{"compound": "ZrSnSi2O8", "space_group": "I-4", "system": "-3% biaxial strain in the (001) plane", "method": "r2SCAN", "a [Å]": 4.564, "unit-cell parameter c [Å]": 11.03, "mass per unit volume [g/cc]": 5.698, "mean NN distance [Å]": 1.705, "shortest Si–X distance (X in the first shell) [Å]": 1.629, "d_max from Si to its first coordination shell [Å]": 1.639}
{"compound": "YAl2", "space_group": "Fd-3m", "method": "PBEsol", "remark": "without LO-TO splitting", "maximum zone-center phonon frequency (no LO-TO splitting) [cm^-1]": 397}
{"compound": "calcium chromium cobalt carbide CaCrCoC2", "space_group": "I-4m2", "system": "spins up-up-down", "method": "LDA", "remark": "doubtful: the run may have ended in a false, metastable or unconverged electronic or spin state", "net magnetization [μB per atom]": 0.01}
{"compound": "Ru7Al", "space_group": "Fm-3m", "method": "r2SCAN", "G_H [GPa]": 149.4, "VRH-averaged elastic modulus E [GPa]": 384.3, "elastic stiffness coefficient c11 [GPa]": 438.4, "elastic stiffness coefficient c12 [GPa]": 229.6, "elastic stiffness coefficient c44 [GPa]": 190.0, "Poisson's ratio (Voigt–Reuss–Hill average)": 0.286}
{"compound": "Mg2CdS2Te", "space_group": "Cmc21", "system": "+4.5% biaxial strain in the (001) plane", "method": "PET-OMAD-S+D3(BJ) (machine-learned potential)", "E(ε) − E(0) [meV per atom]": 22.83, "average in-plane stress (tensile positive) [GPa]": 2.972}
{"compound": "Co2Pt2PdNi", "space_group": "P4mm", "method": "SCAN+rVV10", "DOS within ~0.2 eV of E_F [states/eV per atom]": 0.890, "spin polarization around the Fermi energy [%]": -65.92, "largest local magnetic moment (spin contribution) [μB]": 2.154}
{"compound": "Sr4AuHg3", "space_group": "Pmm2", "method": "SCAN+rVV10", "DOS within ~0.2 eV of E_F [states/eV per atom]": 0.796}
{"compound": "hafnium zirconium iron germanide Hf2ZrFe4Ge4", "space_group": "Immm", "method": "MACE-MPA-0 (machine-learned potential)", "G_H [GPa]": 68.96, "VRH-averaged elastic modulus E [GPa]": 180.8, "Poisson's ratio (Voigt–Reuss–Hill average)": 0.311, "longitudinal sound velocity v_l (polycrystalline) [km s⁻¹]": 5.109, "polycrystalline transverse sound velocity [km s⁻¹]": 2.677, "Θ_D (elastic) [K]": 360.7}
{"compound": "LiAlSe2", "space_group": "I-42d", "method": "AM05", "mean atomic volume [Å³ per atom]": 23.5}
{"compound": "CoNiV2Sb4", "space_group": "P312", "method": "r2SCAN", "DOS within ~0.4 eV of E_F [states/eV per atom]": 0.714, "spin polarization around the Fermi energy [%]": 20.46, "largest local magnetic moment (spin contribution) [μB]": 2.360, "energy relative to the P-3m1 ordering [meV per atom]": -31.60}
{"compound": "Cu3AgCd2Si2O4Te4", "space_group": "C2", "method": "PBEsol", "hole eff. mass (directional harmonic avg.) [m_0]": 0.600}
{"compound": "lithium ruthenium sulfide LiRuS3", "space_group": "R-3", "method": "MACE-MPA-0 (machine-learned potential)", "mean atomic volume [Å³ per atom]": 17.4}
{"compound": "CBrN", "space_group": "R3m", "method": "AFQMC", "E_coh [eV per atom]": 4.108}
{"compound": "tetragonal strontium stannate", "system": "-3.6% uniaxial strain along [110]", "method": "rMS-RPBEl", "50th-percentile optical transition energy [eV]": 9.301}
{"compound": "nickel cobalt germanide NiCo2Ge2", "space_group": "P4/mbm", "method": "MACE-MPA-0 (machine-learned potential)", "remark": "without LO-TO splitting", "maximum zone-center phonon frequency (no LO-TO splitting) [cm^-1]": 314}
{"compound": "TiNbMoAl2", "space_group": "P-1", "system": "+2% uniaxial strain along [001], other dimensions held", "method": "PBEsol", "DOS within ~0.2 eV of E_F [states/eV per atom]": 0.779, "E(ε) − E(0) [meV per atom]": 4.241, "σ_uniaxial (tensile > 0) [GPa]": 4.521}
{"compound": "rubidium zinc iodide RbZn2I5", "space_group": "C2", "method": "PBEsol", "computed lowest direct bandgap [eV]": 2.975}
{"compound": "SnSeO5", "space_group": "C2/c", "method": "r2SCAN", "shortest Sn–X distance (X in the first shell) [Å]": 1.933, "d_max from Sn to its first coordination shell [Å]": 2.150}
{"compound": "Ba4Pt intermetallic", "space_group": "Pm-3m", "method": "r2SCAN+rVV10", "DOS within ~0.2 eV of E_F [states/eV per atom]": 0.747}
{"compound": "silver lithium aluminum telluride AgLiAl2Te4", "space_group": "I-4", "method": "r2SCAN", "computed lowest direct bandgap [eV]": 2.356}
{"compound": "Sr2MnO3", "space_group": "C2/c", "system": "-1% biaxial strain in the (001) plane", "method": "r2SCAN", "remark": "not the ground state; doubtful", "hole eff. mass (directional harmonic avg.) [m_0]": 4.295}
{"compound": "CuSiP2", "space_group": "I-42d", "system": "-2.4% uniaxial strain along [100]", "method": "SG4", "DOS within ~0.2 eV of E_F [states/eV per atom]": 0.501, "E(ε) − E(0) [meV per atom]": -0.929, "σ_uniaxial (tensile > 0) [GPa]": 0.394}
{"compound": "Ga3Al2P4As", "space_group": "R3m", "system": "+1% biaxial strain in the (0001) plane", "method": "HSE06", "computed lowest direct bandgap [eV]": 2.288}
{"compound": "NiAuAgIn2 intermetallic", "space_group": "P3m1", "method": "PBEsol+DMFT", "highest long-lived on-site d-electron moment in the paramagnetic (PM) phase [μB]": 0.116, "largest instantaneous d-shell magnetic moment [μB]": 0.977, "mass enhancement m*/m": 1.275}
{"compound": "Zr2Ru3Ni intermetallic", "space_group": "R-3m", "method": "BEEF-vdW", "DOS within ~0.2 eV of E_F [states/eV per atom]": 1.182}
{"compound": "ordered SnS0.2Te0.8", "space_group": "R-3m", "system": "-1% biaxial strain in the (10-10) plane", "method": "PBEsol", "mean atomic volume [Å³ per atom]": 29.1}
{"compound": "Ta11Cr intermetallic", "space_group": "Cmmm", "system": "at 8 GPa", "method": "PBEsol", "DOS within ~0.4 eV of E_F [states/eV per atom]": 1.208}
{"compound": "Mo3Mg", "space_group": "Pm-3n", "method": "PBEsol", "mean atomic volume [Å³ per atom]": 15.5}
{"compound": "Ti3NbRu3Co intermetallic", "space_group": "P4mm", "method": "PBEsol+DMFT", "computed bandgap energy [eV]": 0.00}
{"compound": "calcium indium cadmium chloride CaIn2CdCl6", "space_group": "R3", "method": "PET-OMAD-S (machine-learned potential)", "G_H [GPa]": 7.41, "VRH-averaged elastic modulus E [GPa]": 20.30, "elastic stiffness coefficient c11 [GPa]": 43.35, "elastic stiffness coefficient c12 [GPa]": 31.90, "elastic stiffness coefficient c13 [GPa]": 19.77, "elastic stiffness coefficient c33 [GPa]": 25.14}
{"compound": "tantalum aluminum gallium phosphide Ta6AlGaP", "space_group": "P-6", "system": "on the lattice of Zr6AlGaP", "method": "r2SCAN+D3(BJ)", "DOS within ~0.2 eV of E_F [states/eV per atom]": 0.596}
{"compound": "infinite-layer GdNiO2", "system": "at 12 GPa", "method": "LDA", "net magnetization [μB per atom]": 1.73}